## Mg2GaSi (space group Amm2), -2.25% uniaxial strain along [100], other dimensions held
r2SCAN results
lowest optical phonon at the zone centre (negative if imaginary): 132.3 cm⁻¹

## YMn₂Sn₂ (space group No. 139), at the lattice parameters of YMn₂Ge₂
PET-OMat-S (machine-learned potential) results
lowest optical phonon at the zone centre (negative if imaginary): 66.51 cm⁻¹